orthorhombic Pt5IrMg6 [Cmmm] | r2SCAN meta-GGA | V/N: 15 Å³ per atom
tetragonal Rh4Ni4Co [I4/mmm] | r2SCAN meta-GGA | V/N: 12 Å³ per atom
NaCuCoO4 [P2/m] | r²SCAN+U | V/N: 11 Å³ per atom
tetragonal RhNi2Sb [I-4m2] | r2SCAN meta-GGA | V/N: 14 Å³ per atom